Crystal  Symmetry  Theory  Result
TlBr2Cl  Pnna  DFT-HSE06  calculated electronic band gap 2.20 eV
Ba<sub>14</sub>Ir<sub>3</sub>Au<sub>6</sub>  P3m1, no. 156  DFT-r2SCAN  nearest-neighbour bond length d(Ba–Ir) 2.84 Å; nearest-neighbour bond length d(Ba–Au) 3.20 Å
Bi2NiInO6  Pc  r²SCAN+U  E(VB) − E(VB−1) in the spin channel of the valence-band maximum 0.18 eV
SrNiPtAl<sub>5</sub>  Imm2, no. 44  DFT-r2SCAN  average net Bader charge per Sr atom 1.36 e; average net Bader charge per Ni atom -3.54 e; average net Bader charge per Pt atom -4.21 e; average net Bader charge per Al atom 1.28 e
Co<sub>2</sub>GaGe  P4/mmm, no. 123  DFT-r2SCAN  real part of the dielectric function at 633 nm 6.0; dielectric loss factor ε″ at 633 nm wavelength 15
C<sub>8</sub>H<sub>5</sub>NOS<sub>2</sub>  Pna2<sub>1</sub>, no. 33  r²SCAN+rVV10  N quadrupolar coupling magnitude 4.43 MHz; max. NQR freq. (N) 3.57 MHz
Sr<sub>2</sub>CaSnTe<sub>4</sub>  P2/m, no. 10  r²SCAN+rVV10  nearest-neighbour bond length d(Ca–Te) 3.20 Å; nearest-neighbour bond length d(Sn–Te) 3.21 Å; nearest-neighbour bond length d(Sr–Te) 3.31 Å
(H<sub>3</sub>O)C<sub>2</sub>O<sub>2</sub>Cl<sub>3</sub>·5H<sub>2</sub>O  P-1, no. 2  r²SCAN+rVV10  mean Bader atomic volume of carbon 5.2 Å³; mean Bader atomic volume of hydrogen 1.6 Å³; mean Bader atomic volume of oxygen 18.1 Å³; mean Bader atomic volume of chlorine 28.2 Å³
Rb2NpPuS4  P2/m  DFT-HSE06  calculated smallest direct gap 1.46 eV
GdThAs<sub>2</sub>  R-3m, no. 166  r²SCAN+rVV10  n(As 4s) per atom summed over filled states 1.5; centre of gravity of the occupied As 4s states with respect to the Fermi energy -10.99 eV; n(As 4p) per atom summed over filled states 3.7; centre of gravity of the occupied As 4p states with respect to the Fermi energy -3.04 eV
Ca<sub>2</sub>AcSnN  P4/mmm, no. 123  r²SCAN+rVV10  nearest-neighbour bond length d(Ca–N) 2.48 Å; nearest-neighbour bond length d(Ac–N) 2.61 Å; nearest-neighbour bond length d(Ac–Sn) 3.50 Å
Ca3Zn2Bi4  C2/m  r²SCAN+rVV10  absorptive part ε<sub>2</sub> of the interband dielectric function averaged from 800 to 2500 nm 6.6